First-principles data

compound, case, method, cell spin magnetic moment [Bohr magnetons], max. atomic spin moment ms [Bohr magnetons]
R-phase bismuth iron oxide, "neutral O vacancy, 40-atom supercell", r2SCAN+rVV10, 0.000, 3.744